OH-terminated amorphous SiO2 (4.1 OH nm⁻²), reaction O-H* + MoCl5 → O-MoCl4* + HCl at a full inhibitor layer of 1,3-diisopropylimidazol-2-ylidene (bound by IiPr + H* → C9H17N2*; 0.7 per nm²), 1.45 nm² periodic slab model by r2SCAN+rVV10 (remark: an unconfirmed saddle; one patch of a glass that a learned potential made; the slab has a lower form) -> reacting H–Cl bond distance at the saddle point 1.60 Å, reacting Mo–O bond distance at the saddle point 2.09 Å, TS O–H distance (reacting, shortest of 3) 1.06 Å, transition-state O···H separation, maximum of 3 reacting pairs 1.47 Å, reacting Mo–Cl bond distance at the saddle point 2.72 Å